Computed values

Formula; System; Theory; Remark; Difference in gas-referenced transition-state energy between the covered and clean surfaces (covered − clean) [eV]
reaction AlH3(N(CH3)3)* → AlH3* + N(CH3)3* on Ru(0001) precovered with 3.1 Me-amd per nm²; 1.59 nm² cell, Me-amd: N,N'-dimethylacetamidinate; optB88-vdW//rev-vdW-DF2; "the same calculation in rev-vdW-DF2 missed its lab check on clean surfaces' barriers; the barrier may be too high, as the path starts above the reactants' lowest state; the clean surface's cell may differ in width"; 1.23